- lanthanum silver titanium oxide (LaAgTiO4) [P4/nmm, #129], at a pressure of 3 GPa: PBEsol mean electron mass 0.64 m_e
- zirconium gallium germanide (Zr5GaGe2) [I4/mcm, #140]: r²SCAN energy of formation -0.8 eV/atom
- Cd7BeS6Se2 [P3m1, #156]: r²SCAN volume 25 Å³/atom
- rutile TiO2 [P42/mnm]: r²SCAN density 4.230 g/cm³, mean distance to the nearest neighbour 1.952 Å, lattice constant a 4.602 Å, lattice constant c 2.961 Å, mean distance from the Ti site to its 6 nearest neighbours 1.962 Å; vs lab value: density = 4.24 g/cm³ (rutile, specific gravity), a = 4.58, c = 2.95 Å (rutile)